Calculated properties

r2SCAN gives Bi₂TaNbO₈ (space group No. 3) a density of 8.545 g/cm³, a mean distance to the nearest neighbour of 2.002 Å, a lattice constant a of 5.268 Å, a lattice constant b of 5.651 Å, a lattice constant c of 5.385 Å and a β of the conventional cell of 96.39 °. rVV10 predicts that PtS₆F₂ (space group No. 12) has a formation energy of -0.54 eV/atom. LDA predicts that Ti₃Mo₂Zr₃C₈ (space group No. 156) has a density of states within about 0.4 eV of the Fermi level of 0.539 states/eV per atom. HSE06 predicts that LaCo2B2 (space group Fddd) (on the lattice of YCo2B2) has a density of states within about 0.2 eV of the Fermi level of 0.321 states/eV per atom.